{"formula": "Pb2Sn2S3Te", "sg": "Pmm2", "case": "-2.4% uniaxial strain along [100]", "xc": "DFT-LDA", "calculated bandgap energy [eV]": 0.00}
{"formula": "RbPbRhF₆", "sg": "F4̄3m, no. 216", "case": "at 2 GPa", "xc": "DFT-LDA", "calculated bandgap energy [eV]": 1.84}
{"formula": "Na₄Au₂I₅Cl", "sg": "C2/m, no. 12", "xc": "HSE12", "calculated bandgap energy [eV]": 2.31}
{"formula": "Pd₄Co₅", "sg": "I4/mmm, no. 139", "case": "no spin", "xc": "MS-PBEl", "calculated bandgap energy [eV]": 0.00}
{"formula": "Sc₃RhCo₂", "sg": "I4/mmm, no. 139", "case": "I4/mmm order with 67% unlike pairs", "xc": "PBEsol+DMFT", "calculated bandgap energy [eV]": 0.00}
{"formula": "ZnCd3STe3", "sg": "P3m1", "xc": "PBE0", "calculated bandgap energy [eV]": 1.52}
{"formula": "UNI", "case": "nanosheet", "xc": "DFT (PBEsol)", "remark": "doubtful", "calculated bandgap energy [eV]": 0.00}
{"formula": "Cs₃FeO₄", "sg": "I4/mmm, no. 139", "xc": "LAK", "calculated bandgap energy [eV]": 0.46}
{"formula": "In₂PAs", "sg": "P3m1, no. 156", "xc": "HSE06 hybrid DFT", "calculated bandgap energy [eV]": 0.00}
{"formula": "C₁₂H₁₂Br₂Cl₂AgN₂", "sg": "P1̄, no. 2", "xc": "HSE06+D3(BJ)", "remark": "doubtful: the cells may be in different spin or electronic states, so their differences needn't come from the stated change", "calculated bandgap energy [eV]": 0.00}
{"formula": "Ag₂SnCl₆", "sg": "R3̄, no. 148", "xc": "DD-PBE0", "calculated bandgap energy [eV]": 4.00}
{"formula": "Ca2RuBiO6", "sg": "Fm-3m", "xc": "MVS", "calculated bandgap energy [eV]": 0.00}
{"formula": "Fe₄TiSi₃", "sg": "P4/mmm, no. 123", "case": "-1% biaxial strain in the (001) plane", "xc": "HSE06 hybrid DFT", "calculated bandgap energy [eV]": 1.12}
{"formula": "Cu6GaSb", "sg": "Pmm2", "xc": "r2SCAN meta-GGA", "calculated bandgap energy [eV]": 0.00}
{"formula": "IrAgCu₂Al₄", "sg": "P3m1, no. 156", "xc": "DFT-LDA", "calculated bandgap energy [eV]": 0.00}
{"formula": "K₂Zr₂O₅", "sg": "C2/m, no. 12", "xc": "B3LYP", "calculated bandgap energy [eV]": 5.60}